DFT results

[DFT (LDA)] TaVN (P4/nmm, #129), neutral tantalum-site vacancy, 24-atom cell: D(E) averaged from about 0.4 eV below to about 0.4 eV above EF = 0.562 states/eV per atom
[PBE0@PBE] α-quartz germanium dioxide (P3₁21, #152), neutral germanium-site vacancy, 27-atom cell (remark: doubtful): computed largest spacing between adjacent energy levels near the Fermi level = 1.507 eV [observed: undoped GeO2 (hexagonal, quartz type, P3121): band gap 6.6 eV]